pyrochlore TlNbO3 by HSE06 -> calculated VBM–CBM gap 1.02 eV
BaCa8Pd in P-31m, #162 by r2SCAN -> bulk modulus K 17 GPa